First-principles data

Within transition-state theory with Eckart tunneling on PBE0-D3(BJ)//ωB97X-D3(BJ), the gas-phase protolysis SnCl2 + CH3SH → Sn(CH3S)Cl + HCl (remark: the same calculation in ωB97M-V missed its lab check on rates) is found to have a log10 of the high-pressure-limit rate constant (cm³ molecule⁻¹ s⁻¹) at 100 °C of -14.8, a log10 of the high-pressure-limit rate constant (cm³ molecule⁻¹ s⁻¹) at 200 °C of -14.5, a log10 of the high-pressure-limit rate constant (cm³ molecule⁻¹ s⁻¹) at 300 °C of -14.4 and a log10 of the high-pressure-limit rate constant (cm³ molecule⁻¹ s⁻¹) at 400 °C of -14.3.
Se-substituted InN (P63mc, N-site dopant fraction 6.25%, dopant concentration 2.0×10²¹ cm⁻³) (periodically repeated neutral dopants, lattice constants fixed at the undoped r2SCAN values, no SOC) was studied in HSE06 on r2SCAN geometries (remark: not checked against measurements), where its rigid-band Fermi level above the CBM of the pristine host at the same electron density equals 2.099 eV and its rigid-band DOS at EF of the host at the same n-type carrier concentration equals 2.7e+21 per eV per cm³.